Relaxed structures from a DFT study of these cases:
- the reaction La(OH)* + F* + H2O(g) → La(OH)2* + HF(g) at a top La atom (originally bonded to 9 F) on LaF3(0001)
- the reaction La(OH)2* + F* → La vacancy + LaF(OH)2(g) at a top La atom (originally bonded to 9 F) on LaF3(0001)
- the reaction La* + 3 F* → La vacancy + LaF3(g) at a top La atom (originally bonded to 9 F) on LaF3(0001)
- the reaction La* + 3 F* + 2 H2O(g) → La vacancy + LaF(OH)2(g) + 2 HF(g) at a top La atom (originally bonded to 9 F) on LaF3(0001)
- the etch reaction LaF3(s) + 2 H2O(g) → LaF(OH)2(g) + 2 HF(g) of bulk LaF3 (P-3c1)
- a top La atom (originally bonded to 9 F) carrying 1 OH (the surface has 1 F fewer) on LaF3(0001)
- a top La atom (originally bonded to 9 F) carrying 2 OH (the surface has 2 F fewer) on LaF3(0001)

They can include metastable forms and reference structures, such as a clean host or a free molecule. Learned potentials proposed many of the starting structures, and made any amorphous part.

A slab (79 F, 2 H, 27 La and 2 O atoms), relaxed in r2SCAN+rVV10 with the first 24 atoms held:
110
Lattice="12.3864 0 0 6.1932 10.727 0 0 0 30" pbc="T T F"
F 9.851 0.834 6.003
F 6.738 0.966 6.004
F 1.99 1.778 6.003
F 3.66 4.408 6.004
F 12.938 4.535 6
F 8.18 5.353 6.004
F 9.845 7.982 6
F 6.738 8.114 6.003
F 14.376 8.937 6
F 10.323 3.577 6.57
F 16.513 7.152 6.57
F 10.322 10.725 6.57
F 0 0 7.025
F 6.193 3.575 7.03
F 12.386 7.151 7.018
La 8.314 2.275 7.205
La 4.007 2.389 7.205
La 12.455 2.486 7.204
La 14.505 5.848 7.205
La 10.198 5.968 7.205
La 6.259 6.062 7.205
La 8.312 9.424 7.204
La 16.392 9.543 7.204
La 12.455 9.638 7.205
F 8.267 0 8.001
F 14.445 3.568 8.001
F 8.255 7.16 8.003
F 2.276 0.892 8.416
F 5.842 1.178 8.41
F 10.477 1.525 8.42
F 8.448 4.469 8.404
F 12.026 4.732 8.422
F 4.29 5.078 8.406
F 14.659 8.047 8.424
F 5.827 8.313 8.418
F 10.473 8.673 8.425
F 8.154 2.117 9.611
F 12.665 2.361 9.623
F 3.946 2.606 9.609
F 14.352 5.658 9.593
F 6.473 6 9.601
F 10.119 6.19 9.593
F 8.097 9.316 9.62
F 12.695 9.6 9.595
F 16.394 9.785 9.623
F 10.315 3.599 10.423
F 16.495 7.135 10.414
F 10.347 10.717 10.424
F 12.39 7.152 10.636
F 6.19 3.575 10.699
La 2.117 1.193 10.85
La 6.213 1.157 10.829
La 12.402 4.732 10.842
La 4.084 4.768 10.821
La 8.277 4.801 10.819
La 6.17 8.295 10.844
La 10.286 8.344 10.844
La 14.473 8.374 10.843
La 10.286 1.236 10.851
F 12.383 0 10.964
F 14.433 3.548 11.29
F 8.244 7.182 11.255
F 14.478 10.723 11.288
F 10.529 5.818 12.045
F 14.484 6.197 12.038
F 12.16 9.437 12.046
F 4.29 2.163 12.077
F 12.063 2.455 12.088
F 8.359 2.634 12.084
F 5.916 5.933 12.063
F 16.612 9.224 12.089
F 8.477 9.768 12.089
F 6.658 0.974 13.203
F 3.724 4.477 13.195
F 8.216 5.33 13.159
F 10.193 0.886 13.308
F 1.859 1.44 13.307
F 12.635 4.771 13.317
F 10.194 8.116 13.328
F 6.525 8.376 13.306
F 14.318 8.548 13.323
F 4.199 0.089 13.698
F 10.192 3.589 13.705
F 4.176 7.042 13.689
F 6.204 3.578 14.006
La 10.256 5.862 14.445
La 14.56 5.943 14.436
La 12.338 9.63 14.442
La 8.256 2.29 14.509
La 4.055 2.423 14.492
La 12.188 2.469 14.478
La 6.259 6.004 14.471
La 16.532 9.315 14.482
La 8.437 9.649 14.485
F 12.38 7.144 14.746
F 6.194 10.717 14.842
F 14.294 3.566 15.1
F 8.33 7.252 15.128
F 14.531 10.579 15.114
F 8.299 4.495 15.548
O 4.323 4.916 15.649
F 2.67 0.887 15.748
O 5.971 1.285 15.658
F 10.28 1.848 15.744
F 11.657 4.488 15.733
F 15.055 7.831 15.745
F 5.632 7.962 15.742
F 10.452 9.111 15.747
H 5.887 1.181 16.611
H 4.283 5.057 16.601

A slab (79 F, 2 H, 27 La and 2 O atoms), relaxed in r2SCAN+rVV10 with the first 24 atoms held:
110
Lattice="12.3864 0 0 6.1932 10.727 0 0 0 30" pbc="T T F"
F 9.851 0.834 6.003
F 6.738 0.966 6.004
F 1.99 1.778 6.003
F 3.66 4.408 6.004
F 12.938 4.535 6
F 8.18 5.353 6.004
F 9.845 7.982 6
F 6.738 8.114 6.003
F 14.376 8.937 6
F 10.323 3.577 6.57
F 16.513 7.152 6.57
F 10.322 10.725 6.57
F 0 0 7.025
F 6.193 3.575 7.03
F 12.386 7.151 7.018
La 8.314 2.275 7.205
La 4.007 2.389 7.205
La 12.455 2.486 7.204
La 14.505 5.848 7.205
La 10.198 5.968 7.205
La 6.259 6.062 7.205
La 8.312 9.424 7.204
La 16.392 9.543 7.204
La 12.455 9.638 7.205
F 8.266 0 8.001
F 2.06 3.568 8
F 8.254 7.159 8.004
F 2.275 0.892 8.417
F 5.841 1.179 8.41
F 10.479 1.526 8.421
F 8.448 4.468 8.404
F 12.026 4.733 8.421
F 4.291 5.079 8.405
F 14.657 8.048 8.423
F 5.826 8.313 8.417
F 10.475 8.67 8.424
F 8.153 2.117 9.611
F 12.668 2.366 9.621
F 3.946 2.608 9.608
F 14.352 5.658 9.592
F 6.473 5.998 9.601
F 10.118 6.188 9.593
F 8.099 9.313 9.618
F 12.695 9.603 9.595
F 16.39 9.785 9.623
F 10.317 3.598 10.421
F 16.495 7.138 10.412
F 10.345 10.717 10.421
F 12.389 7.152 10.631
F 6.19 3.575 10.705
La 2.117 1.197 10.849
La 6.211 1.156 10.83
La 12.403 4.732 10.84
La 4.084 4.771 10.82
La 8.278 4.8 10.818
La 6.171 8.296 10.844
La 10.285 8.344 10.843
La 14.473 8.376 10.842
La 10.285 1.235 10.852
F 12.384 0.001 10.953
F 14.434 3.549 11.29
F 8.245 7.182 11.253
F 14.477 10.724 11.289
F 10.531 5.814 12.045
F 14.486 6.203 12.039
F 12.157 9.435 12.046
F 4.291 2.158 12.076
F 12.063 2.448 12.086
F 8.362 2.638 12.083
F 5.912 5.936 12.063
F 16.619 9.229 12.089
F 8.473 9.769 12.086
F 6.657 0.976 13.203
F 3.723 4.475 13.193
F 8.214 5.334 13.157
F 10.186 0.89 13.309
F 1.861 1.439 13.306
F 12.645 4.763 13.311
F 10.184 8.111 13.322
F 6.528 8.373 13.305
F 14.321 8.56 13.319
F 4.199 0.085 13.697
F 10.194 3.593 13.704
F 4.174 7.045 13.688
F 6.206 3.581 14.009
La 10.252 5.865 14.444
La 14.56 5.938 14.435
La 12.34 9.63 14.442
La 8.259 2.293 14.507
La 4.056 2.419 14.491
La 12.19 2.471 14.476
La 6.257 6.008 14.47
La 16.527 9.317 14.483
La 8.435 9.647 14.482
F 12.379 7.146 14.73
F 6.192 10.718 14.834
F 14.295 3.562 15.103
F 8.326 7.253 15.131
F 14.53 10.583 15.118
F 8.303 4.496 15.548
O 4.322 4.919 15.649
F 2.672 0.883 15.747
O 5.967 1.287 15.658
F 10.283 1.854 15.743
F 11.664 4.496 15.727
F 15.048 7.829 15.741
F 5.627 7.967 15.742
F 10.453 9.102 15.741
H 5.881 1.188 16.613
H 4.276 5.064 16.6

A slab (79 F, 2 H, 27 La and 2 O atoms), relaxed in r2SCAN+rVV10 with the first 24 atoms held:
110
Lattice="12.3864 0 0 6.1932 10.727 0 0 0 30" pbc="T T F"
F 9.851 0.834 6.003
F 6.738 0.966 6.004
F 1.99 1.778 6.003
F 3.66 4.408 6.004
F 12.938 4.535 6
F 8.18 5.353 6.004
F 9.845 7.982 6
F 6.738 8.114 6.003
F 14.376 8.937 6
F 10.323 3.577 6.57
F 16.513 7.152 6.57
F 10.322 10.725 6.57
F 0 0 7.025
F 6.193 3.575 7.03
F 12.386 7.151 7.018
La 8.314 2.275 7.205
La 4.007 2.389 7.205
La 12.455 2.486 7.204
La 14.505 5.848 7.205
La 10.198 5.968 7.205
La 6.259 6.062 7.205
La 8.312 9.424 7.204
La 16.392 9.543 7.204
La 12.455 9.638 7.205
F 8.258 0 8.001
F 14.448 3.574 8
F 8.258 7.153 8.001
F 2.259 0.893 8.413
F 5.837 1.171 8.418
F 10.484 1.519 8.416
F 8.462 4.465 8.419
F 12.023 4.737 8.421
F 4.287 5.092 8.412
F 14.653 8.043 8.416
F 5.833 8.322 8.409
F 10.481 8.666 8.418
F 8.155 2.106 9.614
F 12.672 2.406 9.62
F 3.936 2.619 9.601
F 14.325 5.686 9.604
F 6.49 6.004 9.601
F 10.154 6.199 9.608
F 8.132 9.278 9.608
F 12.682 9.56 9.604
F 16.353 9.776 9.609
F 4.137 0.004 10.403
F 10.317 3.576 10.435
F 4.128 7.144 10.404
F 6.19 3.576 10.713
La 2.105 1.215 10.835
La 6.209 1.151 10.838
La 10.284 1.212 10.846
La 12.39 4.721 10.85
La 4.085 4.777 10.831
La 8.285 4.799 10.843
F 12.389 7.152 10.794
La 6.196 8.292 10.827
La 10.288 8.364 10.843
La 14.49 8.367 10.837
F 6.197 10.723 10.819
F 14.441 3.572 11.304
F 8.268 7.162 11.284
F 14.452 10.719 11.296
F 4.298 2.168 12.053
F 12.106 2.372 12.1
F 8.33 2.648 12.089
F 10.479 5.731 12.068
F 5.929 5.917 12.058
F 14.574 6.204 12.055
F 16.657 9.276 12.068
F 12.111 9.535 12.06
F 8.429 9.784 12.069
F 10.021 0.877 13.24
F 3.87 4.497 13.235
F 6.601 8.263 13.232
F 6.54 1.112 13.28
F 1.949 1.537 13.268
F 12.7 4.767 13.302
F 8.162 5.175 13.25
F 10.181 8.076 13.316
F 14.291 8.607 13.29
F 4.118 0.039 13.681
F 10.308 3.527 13.695
F 4.17 7.156 13.66
La 4.069 2.329 14.451
La 8.348 2.332 14.498
La 12.356 2.467 14.508
F 6.21 3.617 14.471
La 10.287 5.802 14.468
La 14.595 6.004 14.455
La 6.18 6.081 14.462
La 16.463 9.431 14.467
La 8.374 9.553 14.465
La 12.288 9.638 14.462
F 18.556 10.712 14.481
F 12.383 7.151 14.76
F 14.449 3.658 15.106
F 8.316 7.165 15.135
F 14.455 10.659 15.122
F 4.262 5.329 15.648
O 2.373 0.925 15.742
O 5.745 1.081 15.748
F 10.421 1.675 15.664
F 8.673 4.382 15.662
F 11.781 4.469 15.731
F 15.012 7.951 15.718
F 5.723 8.172 15.654
F 10.381 9.079 15.757
H 2.516 0.842 16.69
H 5.627 0.948 16.693

A slab (79 F, 2 H, 27 La and 2 O atoms), relaxed in r2SCAN+rVV10 with the first 24 atoms held:
110
Lattice="12.3864 0 0 6.1932 10.727 0 0 0 30" pbc="T T F"
F 9.851 0.834 6.003
F 6.738 0.966 6.004
F 1.99 1.778 6.003
F 3.66 4.408 6.004
F 12.938 4.535 6
F 8.18 5.353 6.004
F 9.845 7.982 6
F 6.738 8.114 6.003
F 14.376 8.937 6
F 10.323 3.577 6.57
F 16.513 7.152 6.57
F 10.322 10.725 6.57
F 0 0 7.025
F 6.193 3.575 7.03
F 12.386 7.151 7.018
La 8.314 2.275 7.205
La 4.007 2.389 7.205
La 12.455 2.486 7.204
La 14.505 5.848 7.205
La 10.198 5.968 7.205
La 6.259 6.062 7.205
La 8.312 9.424 7.204
La 16.392 9.543 7.204
La 12.455 9.638 7.205
F 8.265 -0.001 8.001
F 14.445 3.57 8.002
F 8.255 7.158 8.003
F 2.267 0.893 8.415
F 5.843 1.178 8.41
F 10.479 1.525 8.418
F 8.451 4.468 8.409
F 12.024 4.732 8.424
F 4.29 5.081 8.402
F 14.658 8.047 8.42
F 5.829 8.315 8.412
F 10.476 8.67 8.424
F 8.161 2.114 9.614
F 12.659 2.37 9.626
F 3.943 2.606 9.603
F 14.345 5.669 9.594
F 6.475 6.003 9.603
F 10.128 6.192 9.598
F 8.107 9.307 9.616
F 12.692 9.59 9.596
F 16.386 9.784 9.619
F 10.319 3.594 10.438
F 16.501 7.137 10.41
F 10.344 10.722 10.412
F 6.191 3.574 10.691
F 12.389 7.154 10.674
La 2.115 1.2 10.842
La 6.216 1.154 10.828
La 12.4 4.731 10.848
La 4.085 4.77 10.817
La 8.278 4.802 10.828
La 6.178 8.291 10.837
La 10.289 8.35 10.845
La 14.479 8.374 10.839
La 10.291 1.231 10.853
F 6.195 10.723 10.93
F 14.433 3.552 11.277
F 8.253 7.179 11.262
F 14.474 10.724 11.287
F 14.501 6.212 12.043
F 12.146 9.467 12.048
F 4.303 2.16 12.064
F 12.087 2.42 12.109
F 8.345 2.654 12.09
F 10.521 5.797 12.055
F 5.917 5.913 12.069
F 16.629 9.231 12.083
F 8.472 9.782 12.082
F 6.634 1.011 13.22
F 3.719 4.466 13.171
F 8.206 5.308 13.185
F 10.105 0.878 13.28
F 1.914 1.487 13.31
F 12.662 4.771 13.32
F 10.2 8.11 13.335
F 6.566 8.317 13.272
F 14.311 8.572 13.313
F 4.18 0.086 13.698
F 10.241 3.565 13.708
F 4.184 7.072 13.689
F 6.21 3.603 14.14
La 14.578 5.972 14.442
La 12.322 9.639 14.449
La 8.291 2.296 14.507
La 4.056 2.404 14.47
La 12.267 2.473 14.507
La 10.27 5.837 14.455
La 6.25 6.04 14.48
La 16.504 9.357 14.474
La 8.417 9.619 14.473
F 18.557 10.711 14.682
F 12.386 7.15 14.754
F 14.364 3.641 15.118
F 8.343 7.233 15.146
F 14.506 10.6 15.132
F 8.421 4.466 15.574
F 4.33 5.05 15.564
O 5.926 1.247 15.679
F 10.344 1.785 15.717
F 11.699 4.479 15.744
F 15.05 7.872 15.736
F 5.675 8.05 15.706
O 2.52 0.924 15.794
F 10.434 9.132 15.77
H 5.875 1.149 16.636
H 2.708 0.795 16.729

A molecule (1 F, 2 H, 1 La and 2 O atoms), relaxed in r2SCAN+rVV10:
6
pbc="F F F"
La 0.368 0.21 0.604
F 2.347 -0.52 0.858
O -1.143 -1.303 0.757
H -1.771 -2.018 0.669
O 0.142 1.577 -1.032
H 0.057 2.054 -1.857
